MnFe<sub>2</sub>O<sub>4</sub> [P3m1] was studied in r2SCAN+U+rVV10, where its energy gain of the most stable spin configuration, collinear or otherwise, over ferromagnetic alignment equals 227 meV per magnetic atom.
Mo<sub>2</sub>O<sub>5</sub> [Cccm] was studied in r2SCAN+U, where its energy gain of the most stable spin configuration, collinear or otherwise, over ferromagnetic alignment equals 6 meV per magnetic atom.